First-principles data

Crystal  Space group  System  Functional  E_vac − E_F [eV]
(100)-oriented MgNb₂Ir₂ surface  #127  3.8 Å thick film  r2SCAN+SOC  4.24